When Ba<sub>3</sub>O<sub>9</sub>Ta<sub>2</sub>Yb (space group P-3m1) (non-spin-polarized) is calculated with r²SCANh, the calculated bandgap is 0.53 eV.
When BaBe<sub>2</sub>LaLuO<sub>6</sub> (space group Cm) is calculated with r²SCAN, the formation energy is -3.27 eV per atom.
We ran r²SCAN+U on calcium ferrite (space group Cmc2<sub>1</sub>) and found that its theoretical density is 3.84 g/cc and its formation energy with respect to competing phases is 70 meV atom⁻¹. As measured, CaFe2O4 (Pnma) has a density of 4.68 g/cm³.
When Cs<sub>2</sub>P<sub>2</sub>V (space group Ibam) is calculated with HSE06, the average volume per atom is 34.2 Å^3/atom.
When BeC<sub>2</sub>O (space group P-6m2) is calculated with GGA-PBE, the theoretical density is 1.64 g/cc, the formation energy with respect to competing phases is 143 meV atom⁻¹, the energy of cohesion is 6.87 eV per atom and the density of states at the Fermi level is 0.00 per eV per atom.
When Aurivillius-phase barium bismuth tantalate (space group I4/mmm) is calculated with HSE06, the calculated bandgap is 3.42 eV.
When CuS<sub>2</sub>Ta (space group Pnma) is calculated with r²SCAN, the magnetic moment is 0.00 μ_B/atom.
When IrMg (space group Pm-3m) is calculated with r²SCAN, the formation energy is -0.29 eV per atom.